r²SCAN predicts that Mg2Ag2Al (Immm, no. 71) has a number of 4d electrons per silver atom in filled states of 9.8, a centroid of the occupied Ag 4d PDOS (EF = 0) of -5.66 eV, a number of 3p electrons per aluminum atom in filled states of 3.2 and a centroid of the occupied Al 3p PDOS (EF = 0) of -2.86 eV.
r²SCAN+rVV10 predicts that KAcTiS4 (P21/m, no. 11) has a number of 3p electrons per potassium atom in filled states of 6.0, a VBM-referenced center of mass of the occupied K 3p partial DOS of -12.66 eV, a number of 6d electrons per actinium atom in filled states of 1.8, a number of 5f electrons per actinium atom in filled states of 0.5, a VBM-referenced center of mass of the occupied Ac 5f partial DOS of -2.84 eV and a number of 3d electrons per titanium atom in filled states of 2.7.
r²SCAN+rVV10 gives Tl5AgI4Br2 (Amm2, no. 38) a number of 6s electrons per thallium atom in filled states of 1.9, a VBM-referenced center of mass of the occupied Tl 6s partial DOS of -4.39 eV, a number of 6p electrons per thallium atom in filled states of 0.9, a number of 4d electrons per silver atom in filled states of 9.9, a VBM-referenced center of mass of the occupied Ag 4d partial DOS of -2.94 eV and a number of 5p electrons per iodine atom in filled states of 5.3.
r²SCAN predicts that Sr8Pt2Au3 (Cmmm, no. 65) has a number of 5d electrons per platinum atom in filled states of 9.6, a centroid of the occupied Pt 5d PDOS (EF = 0) of -2.87 eV, a number of 5d electrons per gold atom in filled states of 9.9 and a centroid of the occupied Au 5d PDOS (EF = 0) of -4.79 eV.
r²SCAN predicts that Ta6FeSn2 (P-62m) has a number of 5p electrons per tin atom in filled states of 3.0 and a centroid of the occupied Sn 5p PDOS (EF = 0) of -3.82 eV.
r²SCAN predicts that ScRhGa3 (Pm-3m) has a number of 4p electrons per gallium atom in filled states of 2.1 and a centroid of the occupied Ga 4p PDOS (EF = 0) of -3.78 eV.
r²SCAN predicts that Mg3Au5 (Cmmm) has a number of 5d electrons per gold atom in filled states of 9.8 and a centroid of the occupied Au 5d PDOS (EF = 0) of -4.92 eV.
r²SCAN+rVV10 predicts that C13H12ClNO (P21, no. 4) has a number of 2p electrons per carbon atom in filled states of 2.8, a VBM-referenced center of mass of the occupied C 2p partial DOS of -4.80 eV, a number of 1s electrons per hydrogen atom in filled states of 0.6, a VBM-referenced center of mass of the occupied H 1s partial DOS of -5.81 eV, a number of 2p electrons per oxygen atom in filled states of 5.0 and a VBM-referenced center of mass of the occupied O 2p partial DOS of -3.33 eV.
r²SCAN predicts that Mn4GaSiC2 (P-6m2, no. 187) has a number of 3p electrons per silicon atom in filled states of 2.9, a centroid of the occupied Si 3p PDOS (EF = 0) of -4.77 eV, a number of 2p electrons per carbon atom in filled states of 3.4 and a centroid of the occupied C 2p PDOS (EF = 0) of -5.49 eV.
r²SCAN predicts that CeMgZn2 (Fm-3m, no. 225) has a number of 5d electrons per cerium atom in filled states of 3.6, a centroid of the occupied Ce 5d PDOS (EF = 0) of -2.09 eV, a number of 4f electrons per cerium atom in filled states of 1.2, a centroid of the occupied Ce 4f PDOS (EF = 0) of -0.43 eV, a number of 3d electrons per zinc atom in filled states of 9.9 and a centroid of the occupied Zn 3d PDOS (EF = 0) of -7.44 eV.
r²SCAN gives La3Ni4 (Immm, no. 71) a number of 5d electrons per lanthanum atom in filled states of 2.3, a centroid of the occupied La 5d PDOS (EF = 0) of -2.14 eV, a number of 4f electrons per lanthanum atom in filled states of 0.2, a centroid of the occupied La 4f PDOS (EF = 0) of -1.68 eV, a number of 3d electrons per nickel atom in filled states of 8.9 and a centroid of the occupied Ni 3d PDOS (EF = 0) of -1.87 eV.
r²SCAN predicts that Ca3Au2Al4 (C2/m, no. 12) has a number of 5d electrons per gold atom in filled states of 9.6, a centroid of the occupied Au 5d PDOS (EF = 0) of -5.25 eV, a number of 3p electrons per aluminum atom in filled states of 2.7 and a centroid of the occupied Al 3p PDOS (EF = 0) of -2.25 eV.